Computed values

DFT-LDA predicts that K2TeCl4 in I4/mmm has a Debye temperature from elastic wave velocities of 197.6 K. PBE0 gives Ge$_{2}$Sn$_{2}$S$_{3}$Se in R3m (+1.12% shear deformation between [1$\bar{1}$00] and [0001]) (remark: doubtful: it relaxed to a cell whose proportions differ from the given one's by over 8%) an E$_{strain}$ of 0.182 meV/atom and a stress in shear of 0.226 GPa. GW (G₀W₀@r2SCAN) gives CdBeZn$_{2}$O$_{4}$ in I$\bar{4}$2m a computed E$_{g}$ of 2.82 eV. DFT (PBEsol) gives Ba$_{2}$AlAsO$_{6}$ in Fm$\bar{3}$m a bulk modulus of 166 GPa. MS0 predicts that Al$_{4}$GaN$_{3}$O$_{3}$ in Pmm2 has an energy of mixing ΔE$_{mix}$ (reference states: Al$_{5}$N$_{3}$O$_{3}$ and Ga$_{5}$N$_{3}$O$_{3}$, both in space group Pmm2) of -40.91 meV/atom. PET-MAD-S 1.6 (machine-learned potential) predicts that Ga$_{4}$N$_{3}$Sb in P3m1 (same cell size and shape as Ga$_{4}$N$_{3}$As) (remark: without LO-TO splitting) has a top zone-centre optical mode of 691 1/cm. PET-OMat-S (machine-learned potential) gives Sr2ZnI6 in C2/m (remark: doubtful: it includes the strain energy of another functional's geometry) a ΔH$_{f}$ of -1.38 eV/atom. MS1 predicts that NaRuF6 in R-3, rhombohedral (+1% biaxial strain in the (0001) plane) has a mean atomic volume of 15.7 Å³/atom.